We ran EAM (force field) on tetragonal CoCu₅Ni₂ (I4/mmm, no. 139) (remark: without LO-TO splitting) and found that its maximum zone-center phonon frequency (no LO-TO splitting) is 296 1/cm.
We ran PBEsol on tetragonal Au₃Ga₄PdY₂ (P4̄m2, no. 115) (remark: without LO-TO splitting) and found that its maximum zone-center phonon frequency (no LO-TO splitting) is 243 1/cm.
We ran PET-OMAD-S (machine-learned potential) on Rb2CdSiTe4 (I-42m) (remark: without LO-TO splitting) and found that its maximum zone-center phonon frequency (no LO-TO splitting) is 336 1/cm.
When Y3AuIn5 (P-62m) is calculated with HSE06 (remark: without LO-TO splitting), the maximum zone-center phonon frequency (no LO-TO splitting) is 166 1/cm.
We ran PBEsol on tetragonal Ag₂AuPdSn₂ (P4/nmm, no. 129) (remark: without LO-TO splitting) and found that its maximum zone-center phonon frequency (no LO-TO splitting) is 186 1/cm.
We ran MACE-MPA-0 (machine-learned potential) on NbMo2CrN4 (P3m1) (remark: without LO-TO splitting) and found that its maximum zone-center phonon frequency (no LO-TO splitting) is 579 1/cm.
We ran rVV10 on monoclinic C₂F₂O₄Xe (C2/m, no. 12) (under 1 GPa) (remark: without LO-TO splitting) and found that its maximum zone-center phonon frequency (no LO-TO splitting) is 2282 1/cm.
When dhcp aluminium (+2.25% (0001) biaxial strain) is calculated with EAM (force field) (remark: without LO-TO splitting), the maximum zone-center phonon frequency (no LO-TO splitting) is 316 1/cm.
We ran HSE06+D3 on CSe2 (P42/mnm) (remark: without LO-TO splitting) and found that its maximum zone-center phonon frequency (no LO-TO splitting) is 1315 1/cm.
We ran LDA on tetragonal Bi₂InZn₂ (I4/mmm, no. 139) (remark: without LO-TO splitting) and found that its maximum zone-center phonon frequency (no LO-TO splitting) is 154 1/cm.
When trigonal Al₂MgO₆Sn (P3̄m1, no. 164) is calculated with SevenNet-0 (machine-learned potential) (remark: without LO-TO splitting), the maximum zone-center phonon frequency (no LO-TO splitting) is 903 1/cm.
We ran PET-OMat-S (machine-learned potential) on Ni5Al6 (Immm) (remark: without LO-TO splitting) and found that its maximum zone-center phonon frequency (no LO-TO splitting) is 370 1/cm.
We ran PBEsol on monoclinic ordered KAlSe₁.₅S₀.₅ (Pm, no. 6) (remark: without LO-TO splitting) and found that its maximum zone-center phonon frequency (no LO-TO splitting) is 479 1/cm.
When orthorhombic InKS (Cmcm, no. 63) is calculated with PET-MAD-S 1.6 (machine-learned potential) (remark: without LO-TO splitting), the maximum zone-center phonon frequency (no LO-TO splitting) is 276 1/cm.
When orthorhombic Ag₄Ni (Immm, no. 71) is calculated with EAM (force field) (remark: without LO-TO splitting), the maximum zone-center phonon frequency (no LO-TO splitting) is 188 1/cm.
We ran MACE-MPA-0 (machine-learned potential) on RhSbTe (Pmn21) (remark: without LO-TO splitting) and found that its maximum zone-center phonon frequency (no LO-TO splitting) is 217 1/cm.
When tetragonal PSb₂Sc₄Se (P4/mmm, no. 123) is calculated with PBEsol (remark: without LO-TO splitting), the maximum zone-center phonon frequency (no LO-TO splitting) is 283 1/cm.
We ran MACE-MPA-0 (machine-learned potential) on orthorhombic ordered Hf₀.₅Zr₀.₅Zn₂ (Immm, no. 71) (remark: without LO-TO splitting) and found that its maximum zone-center phonon frequency (no LO-TO splitting) is 225 1/cm.
We ran PBEsol on K2SrTa2O7 (I4/mmm) (remark: without LO-TO splitting) and found that its maximum zone-center phonon frequency (no LO-TO splitting) is 795 1/cm.
When orthorhombic CuTiZr (Cmmm, no. 65) is calculated with PBEsol (remark: without LO-TO splitting), the maximum zone-center phonon frequency (no LO-TO splitting) is 252 1/cm.
We ran MACE-MPA-0 (machine-learned potential) on monoclinic Ca₂S₆Sc₃ (C2/m, no. 12) (remark: without LO-TO splitting) and found that its maximum zone-center phonon frequency (no LO-TO splitting) is 293 1/cm.
When tetragonal Cd₄PbSe₂Te₃ (I4̄m2, no. 119) is calculated with PET-OMat-S (machine-learned potential) (remark: without LO-TO splitting), the maximum zone-center phonon frequency (no LO-TO splitting) is 165 1/cm.
When triclinic C₁₄H₁₄N₄O₄ (P1̄, no. 2) (under 4 GPa) is calculated with r2SCAN+D3(BJ) (remark: without LO-TO splitting), the maximum zone-center phonon frequency (no LO-TO splitting) is 3262 1/cm.
We ran MACE-MPA-0 (machine-learned potential) on Rh2Pd2SbAs (P4mm) (remark: without LO-TO splitting) and found that its maximum zone-center phonon frequency (no LO-TO splitting) is 254 1/cm.